[r2SCAN] monoclinic NaP4N7 (C2/c): rms displacement at 298 K (N, a) = 0.076 Å, rms displacement at 298 K (N, b) = 0.071 Å, rms displacement at 298 K (N, c) = 0.066 Å
[r2SCAN] rhombohedral ZnAlAsSe (R3m): rms displacement at 298 K (Zn, c) = 0.102 Å, rms displacement at 298 K (Zn, perpendicular to c) = 0.114 Å, rms displacement at 298 K (Al, c) = 0.094 Å, rms displacement at 298 K (Al, perpendicular to c) = 0.092 Å, rms displacement at 298 K (As, c) = 0.091 Å, rms displacement at 298 K (As, perpendicular to c) = 0.086 Å
[r2SCAN] orthorhombic PbDyCuSe3 (Pnma): rms displacement at 298 K (Cu, a) = 0.119 Å, rms displacement at 298 K (Cu, b) = 0.134 Å, rms displacement at 298 K (Cu, c) = 0.137 Å, rms displacement at 298 K (Se, a) = 0.103 Å, rms displacement at 298 K (Se, b) = 0.095 Å, rms displacement at 298 K (Se, c) = 0.101 Å
[r²SCAN+U+rVV10] MnPO3F·2H2O (P-1): rms displacement at 298 K (P, a) = 0.089 Å, rms displacement at 298 K (P, b) = 0.089 Å, rms displacement at 298 K (P, c) = 0.104 Å, rms displacement at 298 K (O, a) = 0.123 Å, rms displacement at 298 K (O, b) = 0.111 Å, rms displacement at 298 K (O, c) = 0.139 Å
[r²SCAN+U] corundum-type Co4Nb2O9: rms displacement at 298 K (Co, c) = 0.088 Å, rms displacement at 298 K (Co, perpendicular to c) = 0.072 Å, rms displacement at 298 K (Nb, c) = 0.062 Å, rms displacement at 298 K (Nb, perpendicular to c) = 0.070 Å, rms displacement at 298 K (O, c) = 0.089 Å, rms displacement at 298 K (O, perpendicular to c) = 0.079 Å
[r2SCAN] monoclinic DyP5 (P2_1/m): rms displacement at 298 K (Dy, a) = 0.087 Å, rms displacement at 298 K (Dy, b) = 0.075 Å, rms displacement at 298 K (Dy, c) = 0.074 Å, rms displacement at 298 K (P, a) = 0.086 Å, rms displacement at 298 K (P, b) = 0.081 Å, rms displacement at 298 K (P, c) = 0.081 Å
[r²SCAN+rVV10] NaAlI4 (Pnma): rms displacement at 298 K (I, a) = 0.194 Å, rms displacement at 298 K (I, b) = 0.213 Å, rms displacement at 298 K (I, c) = 0.193 Å
[r²SCAN+U] AlWO4 (P21/c): rms displacement at 298 K (O, a) = 0.065 Å, rms displacement at 298 K (O, b) = 0.068 Å, rms displacement at 298 K (O, c) = 0.066 Å
[r²SCAN+rVV10] Sr5Sn2P6 (Pbam): rms displacement at 298 K (P, a) = 0.094 Å, rms displacement at 298 K (P, b) = 0.097 Å, rms displacement at 298 K (P, c) = 0.094 Å
[r2SCAN] rhombohedral La4Ge3S12 (R3c): rms displacement at 298 K (La, c) = 0.118 Å, rms displacement at 298 K (La, perpendicular to c) = 0.117 Å, rms displacement at 298 K (Ge, c) = 0.097 Å, rms displacement at 298 K (Ge, perpendicular to c) = 0.095 Å, rms displacement at 298 K (S, c) = 0.111 Å, rms displacement at 298 K (S, perpendicular to c) = 0.116 Å
[r²SCAN+rVV10] TlGaTe2 (I4/mcm): rms displacement at 298 K (Tl, c) = 0.179 Å, rms displacement at 298 K (Tl, perpendicular to c) = 0.214 Å, rms displacement at 298 K (Ga, c) = 0.102 Å, rms displacement at 298 K (Ga, perpendicular to c) = 0.140 Å, rms displacement at 298 K (Te, c) = 0.116 Å, rms displacement at 298 K (Te, perpendicular to c) = 0.129 Å
[r2SCAN] monoclinic TiGe2O6 (C2/c): rms displacement at 298 K (O, a) = 0.099 Å, rms displacement at 298 K (O, b) = 0.123 Å, rms displacement at 298 K (O, c) = 0.101 Å
[r²SCAN+U] monoclinic KLi3Fe(C2O4)3 (C2/c): rms displacement at 298 K (O, a) = 0.149 Å, rms displacement at 298 K (O, b) = 0.147 Å, rms displacement at 298 K (O, c) = 0.147 Å
[r²SCAN+U] trigonal BaCoV2O8 (P-3): rms displacement at 298 K (Ba, c) = 0.087 Å, rms displacement at 298 K (Ba, perpendicular to c) = 0.112 Å, rms displacement at 298 K (Co, c) = 0.078 Å, rms displacement at 298 K (Co, perpendicular to c) = 0.067 Å, rms displacement at 298 K (V, c) = 0.081 Å, rms displacement at 298 K (V, perpendicular to c) = 0.074 Å
[r2SCAN] tetragonal PdSO4 (P4_2/m): rms displacement at 298 K (Pd, c) = 0.075 Å, rms displacement at 298 K (Pd, perpendicular to c) = 0.097 Å, rms displacement at 298 K (S, c) = 0.070 Å, rms displacement at 298 K (S, perpendicular to c) = 0.099 Å, rms displacement at 298 K (O, c) = 0.098 Å, rms displacement at 298 K (O, perpendicular to c) = 0.116 Å
[r²SCAN+rVV10] monoclinic CdGa2Cl8 (C2/m): rms displacement at 298 K (Cl, a) = 0.177 Å, rms displacement at 298 K (Cl, b) = 0.200 Å, rms displacement at 298 K (Cl, c) = 0.175 Å
[r2SCAN] monoclinic Gd3Y13O24 (C2): rms displacement at 298 K (Gd, a) = 0.063 Å, rms displacement at 298 K (Gd, b) = 0.062 Å, rms displacement at 298 K (Gd, c) = 0.062 Å, rms displacement at 298 K (Y, a) = 0.063 Å, rms displacement at 298 K (Y, b) = 0.063 Å, rms displacement at 298 K (Y, c) = 0.063 Å
[r2SCAN] Chevrel-phase SrMo6S8: rms displacement at 298 K (Sr, c) = 0.077 Å, rms displacement at 298 K (Sr, perpendicular to c) = 0.157 Å, rms displacement at 298 K (Mo, c) = 0.073 Å, rms displacement at 298 K (Mo, perpendicular to c) = 0.087 Å, rms displacement at 298 K (S, c) = 0.089 Å, rms displacement at 298 K (S, perpendicular to c) = 0.106 Å
[r2SCAN] rhombohedral LiScS2 (R-3m): rms displacement at 298 K (Li, c) = 0.154 Å, rms displacement at 298 K (Li, perpendicular to c) = 0.168 Å, rms displacement at 298 K (Sc, c) = 0.096 Å, rms displacement at 298 K (Sc, perpendicular to c) = 0.079 Å, rms displacement at 298 K (S, c) = 0.087 Å, rms displacement at 298 K (S, perpendicular to c) = 0.083 Å
[r2SCAN] orthorhombic CsPuTeO6 (Imma): rms displacement at 298 K (Cs, a) = 0.165 Å, rms displacement at 298 K (Cs, b) = 0.192 Å, rms displacement at 298 K (Cs, c) = 0.195 Å, rms displacement at 298 K (Pu, a) = 0.065 Å, rms displacement at 298 K (Pu, b) = 0.061 Å, rms displacement at 298 K (Pu, c) = 0.064 Å
[r2SCAN] CsTlO2 (R-3m): rms displacement at 298 K (Cs, c) = 0.128 Å, rms displacement at 298 K (Cs, perpendicular to c) = 0.100 Å, rms displacement at 298 K (Tl, c) = 0.092 Å, rms displacement at 298 K (Tl, perpendicular to c) = 0.083 Å, rms displacement at 298 K (O, c) = 0.098 Å, rms displacement at 298 K (O, perpendicular to c) = 0.105 Å
[r²SCAN+U] Fe3(BO3)F3 (P63/m): rms displacement at 298 K (Fe, c) = 0.081 Å, rms displacement at 298 K (Fe, perpendicular to c) = 0.084 Å, rms displacement at 298 K (B, c) = 0.081 Å, rms displacement at 298 K (B, perpendicular to c) = 0.071 Å, rms displacement at 298 K (O, c) = 0.100 Å, rms displacement at 298 K (O, perpendicular to c) = 0.078 Å
[r2SCAN] rhombohedral CaAl2As2 (R-3m): rms displacement at 298 K (Ca, c) = 0.104 Å, rms displacement at 298 K (Ca, perpendicular to c) = 0.094 Å, rms displacement at 298 K (Al, c) = 0.088 Å, rms displacement at 298 K (Al, perpendicular to c) = 0.094 Å, rms displacement at 298 K (As, c) = 0.094 Å, rms displacement at 298 K (As, perpendicular to c) = 0.080 Å
[r2SCAN] tetragonal Ca2Sc2Si2O (I4/mmm): rms displacement at 298 K (Ca, c) = 0.089 Å, rms displacement at 298 K (Ca, perpendicular to c) = 0.095 Å, rms displacement at 298 K (Sc, c) = 0.088 Å, rms displacement at 298 K (Sc, perpendicular to c) = 0.076 Å, rms displacement at 298 K (Si, c) = 0.079 Å, rms displacement at 298 K (Si, perpendicular to c) = 0.081 Å
[r2SCAN] monoclinic ZnBe2Te3 (Cc): rms displacement at 298 K (Zn, a) = 0.107 Å, rms displacement at 298 K (Zn, b) = 0.107 Å, rms displacement at 298 K (Zn, c) = 0.109 Å, rms displacement at 298 K (Be, a) = 0.105 Å, rms displacement at 298 K (Be, b) = 0.104 Å, rms displacement at 298 K (Be, c) = 0.105 Å
[r²SCAN+rVV10] LaBiSe3 (P21/m): rms displacement at 298 K (Se, a) = 0.107 Å, rms displacement at 298 K (Se, b) = 0.098 Å, rms displacement at 298 K (Se, c) = 0.108 Å
[r2SCAN] orthorhombic InSiP3 (Pnma): rms displacement at 298 K (P, a) = 0.080 Å, rms displacement at 298 K (P, b) = 0.081 Å, rms displacement at 298 K (P, c) = 0.086 Å
[r²SCAN+rVV10] orthorhombic Cd3TeS2 (Fdd2): rms displacement at 298 K (Cd, a) = 0.148 Å, rms displacement at 298 K (Cd, b) = 0.143 Å, rms displacement at 298 K (Cd, c) = 0.144 Å, rms displacement at 298 K (Te, a) = 0.134 Å, rms displacement at 298 K (Te, b) = 0.129 Å, rms displacement at 298 K (Te, c) = 0.132 Å
[r²SCAN+rVV10] rhombohedral FrGeCl3 (R3m): rms displacement at 298 K (Fr, c) = 0.188 Å, rms displacement at 298 K (Fr, perpendicular to c) = 0.184 Å, rms displacement at 298 K (Ge, c) = 0.134 Å, rms displacement at 298 K (Ge, perpendicular to c) = 0.137 Å, rms displacement at 298 K (Cl, c) = 0.191 Å, rms displacement at 298 K (Cl, perpendicular to c) = 0.190 Å
[r²SCAN+rVV10] Ca3Se2S (Immm): rms displacement at 298 K (S, a) = 0.088 Å, rms displacement at 298 K (S, b) = 0.093 Å, rms displacement at 298 K (S, c) = 0.089 Å
[r2SCAN] Ca2PF (Pmmn): rms displacement at 298 K (Ca, a) = 0.094 Å, rms displacement at 298 K (Ca, b) = 0.090 Å, rms displacement at 298 K (Ca, c) = 0.093 Å, rms displacement at 298 K (P, a) = 0.082 Å, rms displacement at 298 K (P, b) = 0.094 Å, rms displacement at 298 K (P, c) = 0.093 Å
[r2SCAN] BaIrIn4 (Pmma): rms displacement at 298 K (Ba, a) = 0.124 Å, rms displacement at 298 K (Ba, b) = 0.096 Å, rms displacement at 298 K (Ba, c) = 0.096 Å, rms displacement at 298 K (Ir, a) = 0.078 Å, rms displacement at 298 K (Ir, b) = 0.083 Å, rms displacement at 298 K (Ir, c) = 0.089 Å